Calculated properties

gaseous CdI⁻ (singlet, anion of: cadmium monoiodide) was studied in ωB97X-D3(BJ), where its Cd-I distance equals 3.043 Å.